Computed values

| Formula | Symmetry | Functional | Mean energy of the longitudinal polar phonons [meV] |
|---|---|---|---|
| SrSc2Te4 | Pnma | r2SCAN+rVV10 and r2SCAN | 26 |
| NbPtGa | F-43m, cubic | r2SCAN | 30 |